formation of the NH2⁻ fragment ion from gas-phase MoCl4(NH2)⁻ by neutral loss of MoCl4 was studied in ωB97M-V//ωB97X-D3(BJ) (remark: not checked against measurements), where its energy of dissociation at 0 K equals 5.30 eV.